r2SCAN run on zavaritskite (BiOF), (101) face, F-terminated, with O beneath finished: outward shift δz of outer F atoms with respect to mid-slab = -0.45 Å
r2SCAN run on monoclinic Ag₂MnCr₂Se₆ (C2/m), (001) face, terminated by half a plane of Ag, with 3 Se beneath finished: outward shift δz of outer Ag atoms with respect to mid-slab = -0.46 Å
r2SCAN run on Mn4Al11 (P-1), (001) surface, ending in Mn over 2 Al finished: outward shift δz of outer Mn atoms with respect to mid-slab = 0.00 Å
r2SCAN run on tetragonal PrZnSbO (P4/nmm), (101) face, Pr-terminated, with ZnO beneath finished: outward shift δz of outer Pr atoms with respect to mid-slab = -0.31 Å
r²SCAN+U run on cubic K₂PbNi(NO₂)₆ (Fm-3), (100) face, terminated by 2 O, with half a plane of K and N beneath finished: outward shift δz of outer O atoms with respect to mid-slab = 0.00 Å
r2SCAN run on tetragonal HfVGe (I4/mmm), (103) face, terminated by half a plane of V, with Ge beneath finished: outward shift δz of outer V atoms with respect to mid-slab = -0.07 Å
r2SCAN run on W2MoCoB3 (Cmcm), (100) surface, ending in W2MoCoB3 over W2MoCoB3 finished: outward shift δz of outer W atoms with respect to mid-slab = -0.12 Å, outward shift δz of outer Mo atoms with respect to mid-slab = -0.12 Å, outward shift δz of outer Co atoms with respect to mid-slab = -0.04 Å, outward shift δz of outer B atoms with respect to mid-slab = -0.08 Å
r²SCAN+U run on trigonal CsV(SO₄)₂ (P-3), (0001) face, terminated by half a plane of Cs, with O beneath finished: outward shift δz of outer Cs atoms with respect to mid-slab = -0.46 Å
r2SCAN run on Fe₂AlB₂ MAB phase, (111) face, B-terminated, with Fe beneath finished: outward shift δz of outer B atoms with respect to mid-slab = -0.06 Å
r2SCAN run on tetragonal MgCoGe (P4/nmm), (001) face, Mg-terminated, with Ge beneath finished: outward shift δz of outer Mg atoms with respect to mid-slab = -0.09 Å
r2SCAN run on orthorhombic CaSn (Cmcm), (010) face, Ca-terminated, with Sn beneath finished: outward shift δz of outer Ca atoms with respect to mid-slab = -0.13 Å
r2SCAN run on tetragonal HfTiO₄ (I4₁/a), (001) face, terminated by 2 O, with HfTi beneath finished: outward shift δz of outer O atoms with respect to mid-slab = 0.00 Å
r2SCAN run on cubic HfP₂O₇ (Pa-3), (100) face, O-terminated, with P beneath finished: outward shift δz of outer O atoms with respect to mid-slab = -0.24 Å
r²SCAN+rVV10 run on stannite-type Cu₂HgSiTe₄, (001) face, terminated by half a plane of Cu, with 2 Te beneath finished: outward shift δz of outer Cu atoms with respect to mid-slab = -1.26 Å
r2SCAN run on tetragonal Hf₂Ag (I4/mmm), (103) face, Hf₂Ag-terminated, with Hf₂Ag beneath finished: outward shift δz of outer Hf atoms with respect to mid-slab = -0.04 Å, outward shift δz of outer Ag atoms with respect to mid-slab = -0.06 Å
r2SCAN run on B2 TiFe, (110) face, TiFe-terminated, with TiFe beneath finished: outward shift δz of outer Ti atoms with respect to mid-slab = 0.03 Å, outward shift δz of outer Fe atoms with respect to mid-slab = -0.19 Å
r2SCAN run on trigonal SrZn₂F₆ (P-31m), (10-11) face, F-terminated, with F and Zn beneath finished: outward shift δz of outer F atoms with respect to mid-slab = -0.06 Å
r2SCAN run on B20 PtAl (P213), (100) surface, ending in PtAl over PtAl finished: outward shift δz of outer Pt atoms with respect to mid-slab = -0.16 Å, outward shift δz of outer Al atoms with respect to mid-slab = -0.13 Å
r2SCAN run on y-Y₂Si₂O₇, (103) face, SiO₂-terminated, with Y₂O₃ beneath finished: outward shift δz of outer O atoms with respect to mid-slab = -0.11 Å, outward shift δz of outer Si atoms with respect to mid-slab = -0.37 Å
r²SCAN+rVV10 run on monoclinic NbOI₂ (C2), (401) face, I-terminated, with I, NbO, I and NbO beneath finished: outward shift δz of outer I atoms with respect to mid-slab = -0.51 Å
r²SCAN+rVV10 run on trigonal Pb₂Bi₂Te₅ (P-3m1), (0001) face, Te-terminated, with Pb beneath finished: outward shift δz of outer Te atoms with respect to mid-slab = 0.02 Å
r²SCAN+rVV10 run on monoclinic BaPd₂Bi₂ (P2₁/m), (100) face, Bi-terminated, with BaPdBi beneath finished: outward shift δz of outer Bi atoms with respect to mid-slab = 0.03 Å
r2SCAN run on orthorhombic LaSb₃O₉ (Cmcm), (001) face, terminated by half a plane of LaO, with O beneath finished: outward shift δz of outer O atoms with respect to mid-slab = 0.06 Å, outward shift δz of outer La atoms with respect to mid-slab = -0.29 Å
r2SCAN run on tetragonal LaNiPtGa₂ (P4/nmm), (103) face, NiGa-terminated, with Pt beneath finished: outward shift δz of outer Ni atoms with respect to mid-slab = -0.45 Å, outward shift δz of outer Ga atoms with respect to mid-slab = -0.02 Å